DFT results

Within PBE, rhombohedral CuAl$_3$ (R$\bar{3}$m) (+1% (11$\bar{2}$0) biaxial strain) is found to have a c of 26.41 angstrom, a theoretical density of 3.924 g cm⁻³, a nearest-neighbor distance averaged over all atoms of 2.663 angstrom, a minimum distance from Cu to its nearest neighbors of 2.617 angstrom and a longest Cu bond length in the first coordination shell of 2.847 angstrom.